Calculated properties

Within DFT (r2SCAN), Ta2Ir2GaSb (space group I-42d) (remark: signs depend on the cell's orientation) is found to have an electro-optical coefficient r41 of 1.66 pm/V and an electro-optical coefficient r63 of 1.59 pm/V.
Ta9NbO25 (space group I-4) was studied in DFT (r2SCAN) (remark: signs depend on the cell's orientation), where its electro-optical coefficient r41 equals 0.53 pm/V, its electro-optical coefficient r63 equals 0.35 pm/V, its electro-optical coefficient r13 equals -0.12 pm/V and its electro-optical coefficient r51 equals 0.05 pm/V.
Within DFT (r2SCAN), Ti3O3N2 (space group Cm) (remark: signs depend on the cell's orientation) is found to have an electro-optical coefficient r51 of 1.96 pm/V, an electro-optical coefficient r13 of 1.04 pm/V, an electro-optical coefficient r21 of 0.91 pm/V and an electro-optical coefficient r11 of -0.09 pm/V.
POF (space group P21) was studied in r2SCAN and r2SCAN+rVV10 (remark: signs depend on the cell's orientation), where its electro-optical coefficient r12 equals -0.94 pm/V and its electro-optical coefficient r61 equals -0.33 pm/V.
Within DFT (r2SCAN), Sr2As6O11 (space group P1) (remark: signs depend on the cell's orientation) is found to have an electro-optical coefficient r43 of -1.03 pm/V, an electro-optical coefficient r11 of 1.03 pm/V, an electro-optical coefficient r13 of -0.92 pm/V, an electro-optical coefficient r12 of -0.78 pm/V, an electro-optical coefficient r62 of 0.73 pm/V and an electro-optical coefficient r41 of 0.68 pm/V.
Within r2SCAN and r2SCAN+rVV10, MgZnTe2 (space group Cm) (remark: signs depend on the cell's orientation) is found to have an electro-optical coefficient r13 of 1.87 pm/V, an electro-optical coefficient r51 of 1.73 pm/V, an electro-optical coefficient r21 of -1.34 pm/V, an electro-optical coefficient r11 of 1.24 pm/V, an electro-optical coefficient r62 of -1.21 pm/V and an electro-optical coefficient r33 of -0.94 pm/V.
Within DFT (r2SCAN), La3MgAlS7 (space group P63) (remark: signs depend on the cell's orientation) is found to have an electro-optical coefficient r13 of -1.90 pm/V, an electro-optical coefficient r33 of 1.26 pm/V, an electro-optical coefficient r51 of -0.20 pm/V and an electro-optical coefficient r41 of -0.08 pm/V.
Within r2SCAN and r2SCAN+rVV10, SnGe3Se4 (space group Pm) (remark: signs depend on the cell's orientation) is found to have an electro-optical coefficient r33 of 4.28 pm/V, an electro-optical coefficient r11 of 1.42 pm/V, an electro-optical coefficient r51 of 0.79 pm/V, an electro-optical coefficient r13 of 0.78 pm/V, an electro-optical coefficient r62 of -0.67 pm/V and an electro-optical coefficient r53 of 0.32 pm/V.